Simulation summary

* interstitial oxygen at the asymmetric 48.9° Σ51 boundary (1 -4 0)/(-10 -2 7) in body-centred cubic molybdenum, site ranked 63 of 121 from the most stable by a learned potential, 0.81 solute atoms per nm²: DFT-r2SCAN minimum O-Mo distance 1.96 angstrom, Bader charge of the O solute -1.23 e, oxygen solute atomic volume from Voronoi tessellation 11.9 Å³